PBE0-D3(BJ)/SMD//B3LYP-D4 gives the aqueous SiH2(GeH3)-GeH3 + F⁻ reaction (Si–Ge cleavage, SiGe cluster model) (with 2 extra explicit water molecules and 1 M etchant, via an associative route) (remark: this method missed its lab check; no saddle was found, so a constrained structure stands in for it; a structure keeps a stray imaginary mode) a Gibbs energy of the third transition state relative to the separated reactants (Si-O forms, 25 °C) of 68.4 kJ/mol.

LC-ωPBE-D3(BJ)/SMD//B3LYP-D4 gives the aqueous cleavage of the Si-N bond of Si(NH2)2(OH)-NHSiH3 (a cluster model of silicon nitride) by F⁻ (2 further explicit waters, etchant at 1 mol/L, associative path) (remark: this method missed its lab check; in ωB97M-V/SMD it lies below a neighboring minimum, so is no barrier from that side) a Gibbs energy of the third transition state relative to the separated reactants (Si-N breaks and H transfer, 25 °C) of 68.1 kJ/mol.

PBE0-D3(BJ)/SMD//B3LYP-D4 gives H3PO4-mediated Si–O bond scission in aqueous Si(OH)3-OHf(OH)3 (a molecular model of hafnium silicate) (with 3 extra explicit water molecules and 1 M etchant, via an associative route) (remark: this method missed its lab check; in ωB97M-V/SMD it lies below a neighboring minimum, so is no barrier from that side; includes the metal's uptake of water; the metal may hold too few waters; forms with a further bridge, which can be much lower, were left out) a Gibbs energy of the third transition state relative to the separated reactants (H transfer, 25 °C) of -5.3 kJ/mol.

LC-ωPBE-D3(BJ)/SMD//B3LYP-D4 gives the aqueous cleavage of the Ge-Ge bond of Ge(OH)F2-GeH3 (a cluster model of germanium) by water (3 further explicit waters, in pure water, associative path) (remark: this method missed its lab check; in ωB97M-V/SMD it lies below a neighboring minimum, so is no barrier from that side) a Gibbs energy of the third transition state relative to the separated reactants (H transfer, 25 °C) of 178.9 kJ/mol.

PBE0-D3(BJ)/SMD//B3LYP-D4 predicts that the Si(NHSiH3)F2-NHSiH3 + N(CH3)4⁺/OH⁻ reaction in water (Si–N cleavage, silicon nitride cluster model) (3 more waters included explicitly, 1 mol dm⁻³ etchant with its components already associated, proceeds associatively) (remark: this method missed its lab check; in ωB97M-V/SMD it lies below a neighboring minimum, so is no barrier from that side) has a Gibbs energy of the third transition state relative to the separated reactants (Si-N breaks and H transfer, 25 °C) of -6.8 kJ/mol.

PBE0-D3(BJ)/SMD//B3LYP-D4 predicts that the aqueous cleavage of the Si-O bond of SiF3-OSiH3 (a cluster model of SiO2) by HF (1 further explicit water, etchant at 1 mol/L, associative path) (remark: this method missed its lab check; no saddle was found, so a constrained structure stands in for it) has a Gibbs energy of the third transition state relative to the separated reactants (Si-O breaks, 25 °C) of 38.6 kJ/mol.

ωB97M-V/C-PCM//B3LYP-D4 gives Si–O bond cleavage in SiF3-OSiH3 (a cluster model of SiO2) by HF2⁻ in aqueous solution (with 6 extra explicit water molecules and 1 M etchant, via an associative route) (remark: this method missed its lab check; in ωB97M-V/SMD it lies below a neighboring minimum, so is no barrier from that side) a Gibbs energy of the third transition state relative to the separated reactants (H transfer, 25 °C) of -34.0 kJ/mol.

ωB97M-V/SMD//B3LYP-D4 predicts that the wet-etch step in which HF, together with H3PO4, breaks the Si-O bond of Si(OH)F2-OH in water (3 more waters included explicitly, 1 mol dm⁻³ etchant with its components already associated, proceeds associatively) (remark: this method missed its lab check; a structure keeps a stray imaginary mode) has a Gibbs energy of the third transition state relative to the separated reactants (Si-O breaks, 25 °C) of 22.5 kJ/mol.

LC-ωPBE-D3(BJ)/SMD//B3LYP-D4 gives the aqueous cleavage of the Si-Si bond of SiH2(NH2)-SiH3 (a cluster model of silicon-rich nitride) by water (associative pathway in pure water, 3 extra explicit H2O) (remark: this method missed its lab check; in ωB97M-V/SMD it lies below a neighboring minimum, so is no barrier from that side) a Gibbs energy of the third transition state relative to the separated reactants (H transfer, 25 °C) of 59.1 kJ/mol.

ωB97M-V/SMD//B3LYP-D4 gives aqueous-phase silicon–nitrogen bond hydrolysis assisted by NH3 in silicon nitride modeled as the Si(NHSiH3)(OH)2-NHSiH3 cluster (with 3 extra explicit water molecules and 1 M etchant, via an associative route) (remark: this method missed its lab check; in ωB97M-V/SMD it lies below a neighboring minimum, so is no barrier from that side) a Gibbs energy of the third transition state relative to the separated reactants (Si-N breaks, 25 °C) of 32.8 kJ/mol.

ωB97M-V/C-PCM//B3LYP-D4 gives hydrolysis of the Ge–O bond of Ge(OH)F2-OSiH3 (a cluster model of SiGe oxide) in aqueous solution (associative pathway in pure water, 3 extra explicit H2O) (remark: this method missed its lab check; in ωB97M-V/SMD it lies below a neighboring minimum, so is no barrier from that side) a Gibbs energy of the third transition state relative to the separated reactants (2 H transfers, 25 °C) of 18.3 kJ/mol and a Gibbs energy of the fourth transition state relative to the separated reactants (H transfer, 25 °C) of 14.7 kJ/mol.

r2SCAN-D4/SMD//B3LYP-D4 predicts that Si–H bond cleavage in the silicon cluster model Si(SiH3)2(OH)-H by OH⁻ in aqueous solution (with 3 extra explicit water molecules and 1 M etchant, via an associative route) (remark: this method missed its lab check; in ωB97M-V/SMD it lies below a neighboring minimum, so is no barrier from that side) has a Gibbs energy of the third transition state relative to the separated reactants (H transfer, 25 °C) of 9.7 kJ/mol.

ωB97M-V/C-PCM//B3LYP-D4 gives hydrolytic Si–Si scission of SiF3-Si(GeH3)3, a cluster model for SiGe, in water (associative pathway in pure water, 3 extra explicit H2O) (remark: this method missed its lab check; in ωB97M-V/SMD it lies below a neighboring minimum, so is no barrier from that side) a Gibbs energy of the third transition state relative to the separated reactants (2 H transfers, 25 °C) of 77.8 kJ/mol.